DFT results

F6PtRb (R-3), at the lattice parameters of KPtF6; HSE06; N(E) within ~0.2 eV of EF 0.780 states/eV per atom
CdO (Fm-3m), -2.25% (110) biaxial strain; optB88-vdW; lowest optical phonon frequency at Γ (imaginary shown as negative) 235.7 cm⁻¹
CdNaP (P63/mmc); GAM; bulk modulus K 29 GPa
Al2GaP2Sb (Imm2); PET-OMAD-S+D3(BJ) (machine-learned potential); isotropic shear modulus μ (Hill approximation) 33.53 GPa; VRH Young's modulus 87.18 GPa; VRH Poisson's ratio 0.300; empirically predicted hardness HV 5.063 GPa; longitudinal sound speed in the polycrystalline material 5.538 km s⁻¹; shear sound speed (polycrystalline) 2.960 km s⁻¹
NbNi2Zn (P4/mmm); PBEsol; computed VBM–CBM gap 0.00 eV
ordered Hf0.75Ti0.25C (Pmmm); LAK; N(E) within ~0.2 eV of EF 0.113 states/eV per atom
Br3CdI3InTl (P1); MACE-MPA-0 (machine-learned potential); volume 40.5 Å3/atom
ordered Mg0.5Zn0.5KF3 (Fm-3m); LDA; volume 12.2 Å3/atom
ordered Ba0.25Sr0.75HfO3 (P4/mmm); r²SCAN (remark: doubtful); harmonic average of the effective mass of holes over crystal directions 1.473 mₑ
TiNb5N3 (Cm); HSE06; computed VBM–CBM gap 0.00 eV
Ba2F2OSe2Ta2 (I4/mmm); MACE-MPA-0 (machine-learned potential); lowest optical phonon frequency at Γ (imaginary shown as negative) -45.89 cm⁻¹
D03 GaMn3 (Fm-3m); HSE06 (remark: not the ground state; doubtful); ΔHf 0.07 eV per atom
HgRuZr2 (P4/mmm); optB86b-vdW; ΔHf -0.40 eV per atom
weberite-type La3O7Ta (Cmcm), [100] axis strained uniaxially by -0.5%; PBEsol; energy difference ΔE with respect to the unstrained lattice 0.201 meV/atom; uniaxial tensile stress (negative in compression) -0.873 GPa
AgAu (Pmma); r²SCAN+rVV10; computed VBM–CBM gap 0.00 eV
InPt2SiSr2 (P4mm); r²SCAN; ΔHf -0.76 eV per atom